- zinc-blende indium phosphide, carbon–phosphorus defect pair (CP–PIn), charge -1, C3v symmetry: HSE06 at r2SCAN's lattice P–C bond length at the defect (64-site supercell, single k-point) 1.728 Å